Task: estimate the HSE06+TS (on r2SCAN+rVV10's structures) result for orthorhombic silicon monotelluride (space group Cmc2₁) (scheme: MBD-FI, parts: layers).
Answer: exfoliation energy in HSE06+TS 18.2 meV/Å²

Q: What does HSE06+TS (on r2SCAN+rVV10's structures, with its gain from restacking) give for trigonal Ca₅O₄(OH)₂ (space group P3̄m1) (scheme: MBD-FI, parts: layers)?
A: The exfoliation energy in HSE06+TS is 82.8 meV/Å².